Calculated properties

crystal, case, functional, remark, core-level In 3d binding-energy shift (relative to its element's mean in the defect-free film) [eV]
a-InGaO (In:Ga = 2:1), "In atom (neighbours O at 2.14, 2.17, 2.17, 2.22 and 2.38 Å; H at 1.89 Å; nearest metal Ga at 3.13 Å; 1.89 Å from the defect) at interstitial H (charge -1; as H on metal; nearest metals In at 1.9 Å, In at 2.3 Å, Ga at 3.0 Å, Ga at 3.1 Å and In at 3.2 Å)", r2SCAN ΔSCF, "not checked against measurements; a learned potential made the glass; usually not the lowest form at this charge; without the cell's charged background, about 0.2 eV higher per unit of positive charge", -0.48
amorphous In-Ga oxide (In:Ga = 1:1), "In atom (neighbours O at 2.03, 2.14, 2.17, 2.21 and 2.61 Å; H at 1.85 Å; nearest metal In at 3.20 Å; 1.85 Å from the defect) at an O vacancy holding two H (charge 0; as two H on metals; the missing O was bonded to 3 Ga; nearest metals Ga at 1.6 Å, Ga at 2.1 Å, Ga at 2.4 Å, In at 3.3 Å and Ga at 3.4 Å)", r2SCAN ΔSCF, not checked against measurements; a learned potential made the glass; includes a lasting rearrangement of the glass, -0.32